* AuCoSn8 [C222]: PET-OMat-S (machine-learned potential) energy of formation -0.09 eV/atom